Simulation summary

Formula & Space group & Case & Method & Remark & Hole effective mass (harmonic mean over directions) [m_e] \\
\hline
Sc$_{4}$SeS$_{3}$Te$_{2}$ & Cm & - & DFT (LDA) & doubtful: the gap is so narrow that the bands may be inverted & 0.426 \\
calcium bismuth fluoride (Ca$_{2}$BiF) & P4/nmm & - & DFT-r2SCAN & - & 0.347 \\
Ba$_{2}$SiSe$_{5}$ & Cm & - & MVS & - & 0.817 \\
ScGeBiTe$_{4}$ & R3m & - & r2SCAN+rVV10 & - & 0.318 \\
TlHClBr & Cm & - & HISS & doubtful & 2.609 \\
sodium lithium bismuth oxide (Na$_{5}$LiBi$_{2}$O$_{8}$) & Cmmm & - & HLE16 & doubtful & 3.477 \\
ordered WS$_{1.5}$Te$_{0.5}$ & C2/m & sheet, 2L & DFT (LDA) & - & 0.597 \\
Rb$_{2}$PBr$_{5}$ & I4mm & - & WC & - & 1.776 \\
MgIn2Te4 & Ama2 & - & DFT-r2SCAN & - & 0.498 \\
RhBr3 & C2/m & sheet, 1 layer & r2SCAN+D3(BJ) & - & 2.255 \\
Sr$_{4}$BiTe$_{2}$Br & I4/mmm & - & DFT-r2SCAN & - & 0.457 \\
BaSn2Te3 & Pmc21 & - & DFT (LDA) & - & 0.543 \\